Simulation summary

Task: estimate the HSE06 on r2SCAN+rVV10 geometries result for zinc-blende-type ZnO alloyed with Li and Al at cation fractions of 16.7% and 16.7%, respectively (stress-free, Zn32Li8Al8O48 SQS supercell, one configuration) (remark: not checked against measurements).
Answer: E_VBM − E_VBM(wurtzite), aligned at the anions -0.43 eV and LUMO level relative to the wurtzite phase's LUMO, aligned at the anions -0.05 eV